hexagonal Al<sub>6</sub>SiGe [P-6m2, hexagonal], Zn-for-Ge substitution (Zn<sub>Ge</sub>), 16.7% Zn | PBE | density of states within about 0.4 eV of the Fermi energy 0.400 states/eV per atom
orthorhombic Ge<sub>3</sub>SiO<sub>8</sub> [Immm, orthorhombic], neutral O vacancy (V<sub>O</sub>) (site 3 of 3), 36-atom cell, from the pure elements | LDA (remark: doubtful: it includes the strain energy of another functional's geometry) | E<sub>f</sub> 5.1 eV
ε-Au<sub>3</sub>In | r2SCAN | density of states within about 0.4 eV of the Fermi energy 0.271 states/eV per atom
MgGeTi2O6 [R3] | WC | hole eff. mass (directional harmonic avg.) 6.843 m0
hexagonal Hf<sub>3</sub>Rh<sub>3</sub>SiGe<sub>2</sub> [P-6, hexagonal] | PBE (remark: doubtful: the cell and its end members may not have kept one structure) | alloy formation enthalpy from the P-62m parent compounds HfRhGe and HfRhSi -0.938 meV atom⁻¹
D03 Fe3Ga [Fm-3m] | SevenNet-0 (machine-learned potential) | formation enthalpy -0.2 eV/atom
K2SbNbO6 [Pmm2], neutral O vacancy (site 5 of 5), 40-atom cell | PBEsol | theoretical E<sub>gap</sub> (HOMO-LUMO) 0.000 eV
hexagonal HfVN<sub>2</sub> [P-6m2, hexagonal], neutral vanadium vacancy (Vac<sub>V</sub>), 32-atom cell | r2SCAN (remark: doubtful: differences from other cells or methods may come from unequal k-meshes, smearings or other settings) | largest local magnetic moment (spin contribution) 1.375 μB
monoclinic Sn<sub>2</sub>Si<sub>4</sub>C<sub>3</sub>Ge<sub>3</sub> [Cm, monoclinic] | r2SCAN | mean Sn–neighbor distance (2 nearest neighbors) 2.208 Å
monoclinic NbNO [C2/m, monoclinic] | PBEsol (remark: doubtful: it includes the strain energy of another functional's geometry) | formation enthalpy -1.8 eV/atom
monoclinic InGa<sub>2</sub>Al<sub>2</sub>N<sub>5</sub> [Cm, monoclinic], neutral N vacancy (V<sub>N</sub>) (next to 4 Al), 30-atom cell, from the pure elements | PBEsol (remark: doubtful: it relaxed to a cell whose proportions differ from the given one's by over 8%) | E<sub>f</sub> 5.3 eV
Bi<sub>5</sub>SbSeTe<sub>8</sub>, neutral Se-on-Te antisite defect (Se<sub>Te</sub>) (site 2 of 8) in a sheet, 30-atom cell | r²SCAN+D4 (remark: doubtful: the reference from which the result counts may be unsound) | ionisation energy 5.5 eV